Calculated properties

Hf4CN3 [Pm-3m] (-1% biaxial strain in the (001) plane) was studied in r2SCAN+rVV10, where its density of states within about 0.2 eV of the Fermi level equals 0.253 states/eV per atom.
NiPd [P-6m2] (ε_biax = +0.75% in the (10-10) plane) was studied in GGA-PBE, where its density of states within about 0.2 eV of the Fermi level equals 2.043 states/eV per atom, its mean Fermi velocity equals 1.961 10⁵ m/s, its spin polarisation near the Fermi level equals -83.26 %, its largest spin moment on one atom equals 0.893 μB, its energy relative to the unstrained cell equals 1.153 meV/atom and its mean in-plane stress, positive in tension equals 1.794 GPa.
Within SCAN, BiAs6 [C2/m] is found to have a density of states within about 0.2 eV of the Fermi level of 0.443 states/eV per atom.
Within GGA-PBE, WNbO4 [I-4m2] (+0.75% [100] uniaxial strain) is found to have a density of states within about 0.2 eV of the Fermi level of 0.225 states/eV per atom.